DFT results

[r2SCAN] CsCl-type ScRu: calculated VBM–CBM gap = 0.0 eV
[LAK] CrCdSTe [P3m1]: calculated VBM–CBM gap = 0.0 eV
[r2SCAN] Na2SiBrI5 [I4mm]: calculated VBM–CBM gap = 0.6 eV
[HSE06] Li2SbAsO6 [R3]: calculated VBM–CBM gap = 5.2 eV